DFT results

When In2AlGa3As4Sb2 in P1 is calculated with HSE06, the electron effective mass m* is 0.05 mₑ.
When the (11$\bar{2}$0) ZnO surface in #160 (6.4 Å thick) is calculated with r2SCAN, the surface formation energy is 1.15 J m-2.
When Lu2Sc2HfN4 in Cm is calculated with r2SCAN, the Sc–neighbour distance averaged over the 5 closest atoms is 2.301 Å and the Lu–neighbour distance averaged over the 5 closest atoms is 2.322 Å.
When Hf$_2$VN$_2$ in #12 is calculated with r2SCAN, the cell volume per atom is 12.5 Å³ per atom.
When a freestanding sheet of ThOHCl in #166 (1-layer-thick film) is calculated with HSE06+D3(BJ), the computed band-gap energy is 5.51 eV.
We ran HSE06 on AgCuSb in P4/nmm and found that its electronic density of states near the Fermi level (within about 0.2 eV) is 0.281 states/eV per atom.
We ran LDA on a sheet of SnMoS3Se in C2/m (1 layer) (remark: doubtful) and found that its WF is 5.82 eV.
We ran HSE06 on AsLi₂S₂Se₂Tl in No. 42 (remark: doubtful) and found that its m$_h$* (harmonic average over directions) is 0.473 mₑ.
We ran WC on the (001) TaW$_3$Mo$_8$ surface in #71 (14.2 Å thick) and found that its electronic density of states near the Fermi level (within about 0.2 eV) is 0.747 states/eV per atom.
When P substituting for O (site 5 of 5) in U3H2O10 in P-1 (1 in 20) is calculated with HSE06 (remark: doubtful: it includes the strain energy of another functional's geometry), the ΔE$_{sub}$ is 6.49 eV.
When a $\mathrm{Ge_{Ga}}$ center in Pt$_4$GaSi in #123 (on 1 of 4 sublattice sites) is calculated with PBEsol (remark: doubtful), the electronic density of states near the Fermi level (within about 0.4 eV) is 0.251 states/eV per atom.
We ran r2SCAN+SOC on ZrNb$_2$VN$_4$ in #44 (remark: doubtful: it includes the strain energy of another functional's geometry) and found that its formation energy per atom is -1.39 eV/atom.
When Cd3Zn2S4Te in C2 is calculated with HSE06, the computed largest energy gap near the Fermi level is 1.259 eV and the computed E$_{gap}$ (HOMO-LUMO) is 1.259 eV.
When Ti3ZnN in R-3m is calculated with HISS, the computed band-gap energy is 0.00 eV.
When a $\mathrm{V_{Se}}^{×}$ center (site 2 of 6) in Hf$_2$Se$_3$Te in #8 (36-site supercell, all Δμ = 0 relative to the elemental phases) is calculated with r2SCAN+rVV10 (remark: doubtful: it includes the strain energy of another functional's geometry), the ΔE$_f$ is 4.02 eV.
When V$_4$CoRu$_3$ in #229 is calculated with PBEsol, the electronic density of states near the Fermi level (within about 0.4 eV) is 1.331 states/eV per atom, the spin polarization P close to the Fermi level is 17.84 %, the Voigt–Reuss–Hill shear modulus is 85.82 GPa, the aggregate Young's modulus Y (VRH) is 231.8 GPa, the maximum zone-centre vibrational frequency of the computational cell is 287.6 cm^-1 and the max. atomic spin moment m$_s$ is 1.385 μ_B.
When Mg$_2$Rh in #139 is calculated with SG4, the electronic density of states near the Fermi level (within about 0.4 eV) is 0.348 states/eV per atom.
When the (010) MnFe$_2$Co$_3$ surface in #65 (8.0 Å thick) is calculated with LDA, the WF is 4.98 eV.
When the (110) HgZnTe$_2$ surface in #122 (11.1 Å thick) is calculated with PBEsol, the computed band-gap energy is 0.97 eV.
When the (100) Ga$_5$P$_3$As$_2$ surface in #44 (3.9 Å thick) is calculated with HSE06, the computed E$_g$^dir is 2.497 eV. Measurements on GaP0.6As0.4 (alloy, F-43m) find a smallest direct gap of 2.16 eV (polycrystal, 1e+17 carriers per cm³, 300 K, electroreflectance).
We ran r2SCAN on a $\mathrm{Zr_{Hf}}$ center in HfAg$_3$S$_4$ in #215 (on 1 of 4 sublattice sites) and found that its electronic density of states near the Fermi level (within about 0.4 eV) is 0.689 states/eV per atom.
We ran HSE06 on HfTi2Fe3IrRh2Ga3 in Cm and found that its formation energy per atom is -0.57 eV/atom.
When a (110)-oriented surface of Cs₂ThH₂S₄ in P-1, No. 2 (film 9.8 angstroms in thickness) is calculated with r2SCAN, the EA is 1.81 eV.
We ran PBEsol on WC-type MoC and found that its K$_0$ is 374 GPa.